First-principles data

MACE-MPA-0 (machine-learned potential) predicts that Mg6Zr3Sc5 (Amm2) (Amm2 order with 50% unlike pairs) has an energy relative to the Amm2 order with 62% unlike pairs of -5.574 meV/atom.
PBEsol gives CoIn2TiO6 (R3) a largest spin moment on one atom of 2.516 μB.
r2SCAN+D3(BJ) gives Sn$_{2}$PtS$_{3}$Se$_{3}$ (P3m1, trigonal) (biaxially strained by +0.8% in the (0001) plane) a volume of 23.1 Å³/atom.
r2SCAN predicts that Zr$_{3}$Co$_{4}$Si$_{4}$ (Immm, orthorhombic) (biaxially strained by -0.8% in the (001) plane) has a volume of 13.8 Å³/atom.